Calculated properties

Sn2SiGe5C2 [Cm], +2% biaxial strain in the (001) plane, other dimensions held; r2SCAN; calculated band gap 0.00 eV
B6As5Sb [Cm, #8], (001)-plane biaxial strain: +2%; CHGNet 0.3.0 (machine-learned potential); volume 15.1 Å³ per atom
thallium antimonide (TlSb2) [P6/mmm, #191]; LDA; volume 27.5 Å³ per atom
NiC2N2SeS [Cm, #8], ↑↑↓; LDA (remark: doubtful); energy relative to the parallel start 15.55 meV per Ni atom
Nb-W-Mo-Rh compound NbWMo2Rh2 [Imm2, #44]; r2SCAN; volume 15.7 Å³ per atom
CsIBr [Cm], Cm order with 25% unlike pairs; PBEsol; energy relative to the Cm order with 100% unlike pairs 10.46 meV/atom
Pt-Al compound Pt2Al3 [P-3m1, #164]; r2SCAN; density of states within about 0.2 eV of the Fermi level 0.164 states/eV per atom
molybdenum arsenide (MoAs) [P63/mmc, #194]; r2SCAN; volume 16.2 Å³ per atom
HgMg2S2Te [P3m1]; HSE06; formation energy -0.96 eV per atom
L12 UPb3; LDA; density of states within about 0.4 eV of the Fermi level 2.066 states/eV per atom; largest spin moment on one atom 2.278 μB [lab value: ordered moment 1.7 μB (AuCu3 type, for U, neutron diffraction or Mössbauer)]
Ru-Rh-Co-Al compound RuRhCo2Al4 [I4/mmm, #139], (001)-plane biaxial strain: +0.75%; HSE06; volume 12.3 Å³ per atom
ordered KTaSe1.5S0.5 [P3m1, #156]; PET-OMat-S (machine-learned potential); formation energy -0.95 eV per atom
Pd8Zn2Pb [C2/m]; r2SCAN; mean distance from the Pb site to its 12 nearest neighbours 2.868 Å
CaSeO3 [P21/c, #14], (010)-plane biaxial strain: -0.75%; PBEsol; volume 13.9 Å³ per atom
Mn-Ga-Al compound MnGa2Al6 [P-62m, #189]; r2SCAN; formation energy -0.02 eV per atom
hexagonal delafossite YCuO2, (10-10)-plane biaxial strain: -2.4%; r2SCAN; mean electron effective mass 0.72 electron masses
VHg [Pm-3m]; vdW-DF-cx (remark: not the ground state; doubtful: it includes the strain energy of another functional's geometry); formation energy 0.28 eV per atom
rhodium silver germanide (Rh2AgGe) [Pm-3m, #221]; HISS+SOC; calculated band gap 0.00 eV
Sb2GaP2As [I4mm, #107]; HSE06 (remark: doubtful: it includes the strain energy of another functional's geometry); formation energy 0.10 eV per atom
Co-Cu-Al compound Co4Cu3Al [Cm, #8]; LDA; net magnetic moment 0.58 μB per atom
Fe-Pt-Ga compound FePtGa2 [P4/mmm, #123]; PBEsol; net magnetic moment 0.11 μB per atom
Pd2TeSe3 [Pc], +1.5% biaxial strain in the (010) plane; rev-vdW-DF2; longest distance from Te to its first shell of neighbours 2.716 Å; strain normal to the (010) plane -1.596 %
tetragonal PtS, (001)-plane biaxial strain: +0.75%; r2SCAN; lattice constant a 3.523 Å; lattice constant c 6.075 Å; density 10.01 g/cm³; mean distance to the nearest neighbour 2.326 Å; shortest distance from S to its first shell of neighbours 2.326 Å; longest distance from S to its first shell of neighbours 2.326 Å [lab value: unstrained PtS (P42/mmc): density 10.04 g/cm³ (300 K); unstrained PtS (tetragonal, P42/mmc): a = 3.48, c = 6.11 Å (X-ray diffraction)]
lithium platinum hydride (Li2PtH6) [Fm-3m, #225]; MACE-MPA-0+D3(BJ) (machine-learned potential); volume 8.1 Å³ per atom
chromium iron boride (CrFeB4) [P6/mmm, #191]; MS-PBEl (remark: doubtful); volume 7.6 Å³ per atom
ScInO3 [Pmn21]; HSE06; mean electron effective mass 0.36 electron masses
yttrium sulfide (Y2S3) [P21/m, #11], fixed Bi2S3 cell; DD-r2SCANH; calculated smallest direct gap 3.520 eV [lab value: unstrained Y2S3 (monoclinic, P21/m): band gap 2.58 eV]
C14H10 [P21, #4], under an applied pressure of 1.5 GPa; rVV10; lowest optical phonon at the zone centre (negative if imaginary) 44.26 cm⁻¹
MoPd [R-3m]; RPA@r2SCAN; formation energy 0.08 eV per atom
ordered SnSe0.75Te0.25, ultrathin sheet, biaxial strain ε_∥ = +2.25%; HSE12s; calculated smallest direct gap 1.595 eV; hole mass (harmonic mean over directions) 0.268 m_e
Gd2B3C2 [Cmmm, #65], ε = +1.5% along [001], all other strain components zero; PBEsol; net magnetic moment 2.03 μB per atom
V2Al [I4/mcm]; AM05 (remark: doubtful); energy relative to the I4/mmm structure 266.2 meV/atom